Computed values

## La3Ir2Ga2 (Pbcm)
DFT (r2SCAN) results
avg. Bader vol. (La): 23.2 Å3
avg. Bader vol. (Ir): 26.2 Å3
avg. Bader vol. (Ga): 21.4 Å3

## NaCuPuTeSe2 (P21/m)
r2SCAN+rVV10 results
avg. Bader vol. (Na): 10.0 Å3
avg. Bader vol. (Cu): 14.7 Å3
avg. Bader vol. (Pu): 20.3 Å3
avg. Bader vol. (Te): 40.5 Å3
avg. Bader vol. (Se): 34.5 Å3

## Ca6Mg2O (Fm-3m)
DFT (r2SCAN) results
avg. Bader vol. (Ca): 19.0 Å3
avg. Bader vol. (Mg): 61.5 Å3
avg. Bader vol. (O): 18.0 Å3

## ScMgInSn (Pmmm)
DFT (r2SCAN) results
avg. Bader vol. (Sc): 13.5 Å3
avg. Bader vol. (Mg): 7.5 Å3
avg. Bader vol. (In): 32.1 Å3
avg. Bader vol. (Sn): 35.5 Å3

## SrMg9Ag2 (I41/amd)
DFT (r2SCAN) results
avg. Bader vol. (Sr): 23.8 Å3
avg. Bader vol. (Mg): 15.6 Å3
avg. Bader vol. (Ag): 58.6 Å3

## Co3Ni3Cu (P63/m)
DFT (r2SCAN) results
avg. Bader vol. (Co): 10.6 Å3
avg. Bader vol. (Ni): 10.9 Å3
avg. Bader vol. (Cu): 10.7 Å3

## LiCeCuP2 (P3m1)
DFT (r2SCAN) results
avg. Bader vol. (Li): 3.2 Å3
avg. Bader vol. (Ce): 19.1 Å3
avg. Bader vol. (Cu): 15.3 Å3
avg. Bader vol. (P): 26.5 Å3

## NiPdAs (P4/nmm)
DFT (r2SCAN) results
avg. Bader vol. (Ni): 10.6 Å3
avg. Bader vol. (Pd): 16.4 Å3
avg. Bader vol. (As): 15.2 Å3

## Ni2MnV3(PO4)6 (P1)
r2SCAN+U results
avg. Bader vol. (Ni): 10.3 Å3
avg. Bader vol. (Mn): 7.6 Å3
avg. Bader vol. (V): 7.1 Å3
avg. Bader vol. (P): 2.8 Å3
avg. Bader vol. (O): 14.8 Å3

## Ni2AuSn2Sb2 (R-3m)
DFT (r2SCAN) results
avg. Bader vol. (Ni): 13.9 Å3
avg. Bader vol. (Au): 23.9 Å3
avg. Bader vol. (Sn): 21.1 Å3
avg. Bader vol. (Sb): 23.9 Å3

## K5Mn2S6 (C2/c)
r2SCAN+rVV10 results
avg. Bader vol. (K): 22.4 Å3
avg. Bader vol. (Mn): 11.9 Å3
avg. Bader vol. (S): 37.6 Å3

## GeSbCl (P2/m)
r2SCAN+rVV10 results
avg. Bader vol. (Ge): 21.1 Å3
avg. Bader vol. (Sb): 35.0 Å3
avg. Bader vol. (Cl): 33.1 Å3